First-principles data

gaseous GaMe2(OPh), name: dimethyl(phenoxo)gallium by binary-encounter-Bethe (BEB) theory on Hartree-Fock orbitals with an ωB97M-V threshold (remark: not checked against measurements) => maximum total EI cross section 22.5 Å², electron energy at the ionization cross section maximum 76 eV
gaseous AlH2(OMe), name: dihydrido(methoxo)aluminium by binary-encounter-Bethe (BEB) theory on Hartree-Fock orbitals with an ωB97M-V threshold (remark: not checked against measurements) => maximum total EI cross section 7.94 Å², electron energy at the ionization cross section maximum 73 eV